Computed values

indium arsenide InAs, Fe_In center, using elemental reference phases for the atomic chemical potentials
functional: DFT-HSE06
remark: a hybrid suits this metal reservoir poorly; not checked against measurements
formation energy ΔE_f with the Fermi level at the center of the bandgap: 1.08 eV
stable charge state q at midgap E_F: 0.00 e
E_f(q = 0, E_F = E_VBM): 1.08 eV
E_f(q = -1, E_F = E_VBM): 1.37 eV

dissociation step *CF3C(O)2CHC(CF3)O → *CHC(CF3)O + *CF3C(O)O on the (0001) facet of Ru
functional: harmonic transition-state theory on r²SCAN+rVV10//rev-vdW-DF2
remark: the same calculation in rev-vdW-DF2 missed its lab check on barriers
log10(k_f/s⁻¹) at 200 °C: 6.7
log10(k_f/s⁻¹) at 300 °C: 7.9
log10(k_f/s⁻¹) at 400 °C: 8.7
log10(k_rev/s⁻¹) at 300 °C, per site at unit coverages: 0.1

AlSb in F-43m, Co on Al's site, with the pure elements as reservoirs
functional: r²SCAN+rVV10 with HSE06 band edges
remark: not checked against measurements
formation energy ΔE_f with the Fermi level at the center of the bandgap: 1.50 eV
stable charge state q at midgap E_F: -1 e

gaseous Si(CH2Ph)F3⁺, doublet, cation of: (benzyl)trifluorosilane
functional: ωB97X-D3(BJ)
q_Hirshfeld(Si): 0.65 e
Hirshfeld charge on the benzyl ligand: 0.83 e
Hirshfeld atomic charge of each F: -0.15 e
Hirshfeld ρ_s(Si): 0.05
Hirshfeld spin population on the benzyl ligand: 0.94
Hirshfeld spin population on each F atom: 0.01

CoCp2 adsorbed on a free monolayer of h-BN, coverage 0.74 per nm², intact
functional: HSE06-D3//r²SCAN+rVV10
remark: not checked against measurements
E_ads (negative for stable adsorption): -0.45 eV

single Ge-for-Ir substitution 3.5 Å under the terminating Si plane of IrSi(011), cell edges b₀ < a₀ < c₀
functional: r²SCAN+rVV10 on rescaled rev-vdW-DF2 geometries
remark: the same calculation in rev-vdW-DF2 missed its lab check on pure metals; a whole plane shifted sideways, so it may depend on the slab's size
reaction energy ΔE for host + Ge(s) → Ge-substituted host + Ir(s): 1.96 eV

Br-substituted rutile TiO2(110) (initially bare, 3.5 O/nm² replaced, 2 Br per O), 1.15 nm² supercell
functional: r²SCAN+rVV10
remark: from a provisional projection; sensitive to the slab's thickness
⟨ICOHP⟩ of Br–Ti bonds, added Br bound to 2 Ti: -2.68 eV
mean Br-Ti bond order (ICOBI) for added Br bonded to 2 Ti: 0.53

parallel MoS2 bilayer whose stacking order changes from AbA BcB to AbA CaC as one layer slides over the other, ε_xx = ε_yy = -2%, atomic planes listed from the bottom, A/B/C for anions and a/b/c for cations
functional: rev-vdW-DF2
remark: not checked against measurements; sensitive to the choice of valence shells
binding energy between the layers: 22.76 meV Å⁻²
activation energy for interlayer sliding: 14.89 meV per unit cell
sliding energy barrier per unit area: 1.789 meV Å⁻²
max. interlayer shear stress: 507 MPa